First-principles data

Crystal & Symmetry & Case & Functional & Remark & Result \\
\hline
AuCuSn$_2$ & P3m1 & Cd$_{\mathrm{Sn}}$ (site 1 of 8), 1 in 24 & DFT (PBEsol) & - & density of states within about 0.4 eV of the Fermi level 0.342 states/eV per atom \\
Au$_4$In$_7$Bi & P-43m & - & DFT (PBEsol) & - & density of states within about 0.4 eV of the Fermi level 0.345 states/eV per atom \\
SrPd$_2$Bi & R-3m & P$_{\mathrm{Bi}}$, 1 in 8 & r2SCAN+SOC & doubtful & density of states within about 0.4 eV of the Fermi level 0.447 states/eV per atom \\
TaCu$_2$Al & P4/mmm & - & SOGGA11 & - & density of states within about 0.4 eV of the Fermi level 0.506 states/eV per atom \\
Ir$_2$MgAl & P4/mmm & - & hybrid DFT (HSE06) & - & density of states within about 0.4 eV of the Fermi level 0.213 states/eV per atom \\
Ga$_2$AlN$_2$As & Pm & neutral As$_{\mathrm{Ga}}$ (site 1 of 4), 24-atom cell & DFT (PBEsol) & - & density of states within about 0.4 eV of the Fermi level 0.103 states/eV per atom \\
MnFe2Si & Fm-3m & Bi substituting for Si, 1 in 8 & DFT (LDA) & - & density of states within about 0.4 eV of the Fermi level 0.916 states/eV per atom; spin polarisation near the Fermi level 69.45 %; net spin moment of the cell 25 μB; largest spin moment on one atom 2.480 μB \\
Cs$_2$OsCl$_5$Br & I4mm & I$_{\mathrm{Br}}$, 1 in 4 & r2SCAN-L & doubtful: the cells may differ in a second way, such as a distortion that only some of them made, so their differences needn't come from the stated change & density of states within about 0.4 eV of the Fermi level 0.384 states/eV per atom; spin polarisation near the Fermi level -94.56 % \\
Y4As3Sb & Cmmm & Se substituting for As (site 1 of 2), 1 in 12 & r2SCAN+SOC & - & density of states within about 0.4 eV of the Fermi level 0.122 states/eV per atom \\
Fe$_2$Pt$_3$ & Fdd2 & neutral Fe$_{\mathrm{Pt}}$ (site 1 of 2), 30-atom cell & DFT (PBEsol) & - & density of states within about 0.4 eV of the Fermi level 0.882 states/eV per atom; spin polarisation near the Fermi level -42.69 %; net spin moment of the cell 44.58 μB; largest spin moment on one atom 3.034 μB \\
Ti4VN4 & I4/m & Nb substituting for V, 1 in 4 & DFT (r2SCAN) & - & density of states within about 0.4 eV of the Fermi level 0.426 states/eV per atom \\
HgBa2CuO4 & P4/mmm & neutral Li interstitial, 32-atom cell & DFT (r2SCAN) & - & density of states within about 0.4 eV of the Fermi level 0.190 states/eV per atom \\
BaYZn$_2$Ge$_2$ & P6$_3$/mmc & Cu$_{\mathrm{Zn}}$, 1 in 12 & hybrid DFT (HSE06) & doubtful: the cells may be in different spin or electronic states, so their differences needn't come from the stated change & density of states within about 0.4 eV of the Fermi level 0.335 states/eV per atom; spin polarisation near the Fermi level 24.05 %; net spin moment of the cell 3.668 μB; largest spin moment on one atom 0.180 μB \\
ScTiIr & Pnma & - & DFT (LDA) & - & density of states within about 0.4 eV of the Fermi level 0.962 states/eV per atom \\
Fe$_2$CoGe & F-43m & Zr$_{\mathrm{Co}}$, 1 in 8 & DFT (LDA) & - & density of states within about 0.4 eV of the Fermi level 0.835 states/eV per atom; spin polarisation near the Fermi level -27.04 %; largest spin moment on one atom 2.580 μB \\
Mg$_4$FeCu$_{15}$In$_4$ & R3m & - & DFT (r2SCAN) & - & density of states within about 0.4 eV of the Fermi level 0.406 states/eV per atom; spin polarisation near the Fermi level -4.87 %; largest spin moment on one atom 2.977 μB \\
UMo$_6$S$_8$ & R-3 & Cl$_{\mathrm{S}}$ (3-fold site), 6.25% Cl & DFT (PBEsol) & - & density of states within about 0.4 eV of the Fermi level 0.467 states/eV per atom; spin polarisation near the Fermi level 86.44 %; net spin moment of the cell 5 μB; largest spin moment on one atom 2.193 μB \\
PdAuAg6 & P-6m2 & Cu substituting for Au, 1 in 6 & DFT (r2SCAN) & - & density of states within about 0.4 eV of the Fermi level 0.253 states/eV per atom \\
IrRhIn$_2$ & P4/mmm & Ni$_{\mathrm{Rh}}$, 1 in 8 & DFT (LDA) & - & density of states within about 0.4 eV of the Fermi level 0.472 states/eV per atom \\
Sr$_2$MgAg$_3$Bi$_4$ & C222 & Na$_{\mathrm{Sr}}$, 1 in 6 & BLYP & - & density of states within about 0.4 eV of the Fermi level 0.162 states/eV per atom \\
B20 PdAl & - & Mg$_{\mathrm{Pd}}$, 12.5% Mg & DFT (PBEsol) & - & density of states within about 0.4 eV of the Fermi level 0.210 states/eV per atom \\
CoCu$_5$Sn$_6$ & R-3 & Li$_{\mathrm{Cu}}$ (site 1 of 3), 1 in 20 & DFT (r2SCAN) & - & density of states within about 0.4 eV of the Fermi level 0.435 states/eV per atom \\
Zr$_3$Pd$_5$ & P4/mmm & neutral V$_{\mathrm{Pd}}$ (site 1 of 3), 32-atom cell & MS1 & - & density of states within about 0.4 eV of the Fermi level 0.561 states/eV per atom \\
La$_2$Pt$_3$GaSi$_4$ & C222 & - & DFT (PBEsol) & - & density of states within about 0.4 eV of the Fermi level 0.331 states/eV per atom \\
NiAs-type palladium monotelluride & - & neutral Pd$_{\mathrm{i}}$, 32-atom cell & OFR2 & - & density of states within about 0.4 eV of the Fermi level 0.546 states/eV per atom \\
MnFeCoPt & P4mm & Ni$_{\mathrm{Mn}}$ (next to 1 Co, 8 Fe and 5 Mn), 16.7% Ni & TM & - & density of states within about 0.4 eV of the Fermi level 0.965 states/eV per atom; spin polarisation near the Fermi level -9.27 %; net spin moment of the cell 42.62 μB; largest spin moment on one atom 3.180 μB \\
La$_5$GeSe$_4$ & I4/m & neutral V$_{\mathrm{La}}$ (next to 2 Ge and 4 Se), 30-atom cell & DFT (LDA) & - & density of states within about 0.4 eV of the Fermi level 0.388 states/eV per atom \\
indium antimonide & Cmcm & Co$_{\mathrm{In}}$ (site 1 of 2), 16.7% Co & DFT (LDA) & doubtful: the cells may differ in a second way, such as a distortion that only some of them made, so their differences needn't come from the stated change & density of states within about 0.4 eV of the Fermi level 0.544 states/eV per atom \\
ZrTiGe & I4/mmm & W$_{\mathrm{Ti}}$, 1 in 10 & r2SCAN-L & - & density of states within about 0.4 eV of the Fermi level 0.873 states/eV per atom \\
CsCl-type TiRu & - & Y$_{\mathrm{Ru}}$, 1 in 16 & DFT (r2SCAN) & - & density of states within about 0.4 eV of the Fermi level 0.446 states/eV per atom \\
USbTe & P4/nmm & Bi$_{\mathrm{Te}}$, 1 in 8 & DFT (PBEsol) & - & density of states within about 0.4 eV of the Fermi level 2.166 states/eV per atom; spin polarisation near the Fermi level 85.19 %; net spin moment of the cell 19.44 μB; largest spin moment on one atom 2.277 μB \\
V$_6$MoRu & P4/mmm & - & BEEF-vdW & - & density of states within about 0.4 eV of the Fermi level 1.071 states/eV per atom \\